DFT results

- solid ZrF4 (C2/c), etch reaction ZrF4(s) + 4 CH3COOH(g) → Zr(CH3COO)4(g) + 4 HF(g): r2SCAN+rVV10 overall reaction energy per atom removed 2.97 eV
- surface-fluorinated monoclinic ZrO2(-111) (F coverage: 18.0 atoms/nm²), reaction Zr* + 4 F* + Sn(acac)2(g) → Zr vacancy + ZrF3(acac)(g) + SnF(acac)(g) at a top Zr atom (originally bonded to 6 F; already out on the surface, 6.4 Å from its lattice site), 1.33 nm² cell of a rebuilt version of the surface: ωB97M-V//r2SCAN+rVV10 (remark: r2SCAN+rVV10 missed its lab check on which materials etch; the surface has many rebuilt forms, and lower ones may exist; the surface is metastable, as it has a lower form) overall reaction energy per atom removed 2.09 eV
- GaF3(01-12) surface at a six-coordinate site, reaction Ga* + 3 F* + 2 HNMe2(g) → Ga vacancy + GaF(NMe2)2(g) + 2 HF(g) at a top Ga atom (originally bonded to 6 F), simulation cell with a 2.01 nm² cross-section parallel to the surface: ωB97M-V//r2SCAN+rVV10 (remark: r2SCAN+rVV10 missed its lab check on which materials etch) overall reaction energy per atom removed 5.11 eV
- SnF4(001) slab, reaction Sn* + 4 F* + 4 SiBr4(g) → Sn vacancy + SnBr4(g) + 4 SiFBr3(g) at a top Sn atom (originally bonded to 6 F), simulation cell with a 1.65 nm² cross-section parallel to the surface: rev-vdW-DF2//r2SCAN+rVV10 (remark: r2SCAN+rVV10 missed its lab check on which materials etch) overall reaction energy per atom removed -0.82 eV
- α-AlF3(01-12) carrying one AlF3 adspecies, reaction Al* + 3 F* + 2 CF3COOH(g) → AlF(CF3COO)2(g) + 2 HF(g) at the added Al atom (originally bonded to 5 F), simulation cell with a 1.92 nm² cross-section parallel to the surface: HSE06-D3(BJ)//r2SCAN+rVV10 (remark: r2SCAN+rVV10 missed its lab check on which materials etch) overall reaction energy per atom removed 3.12 eV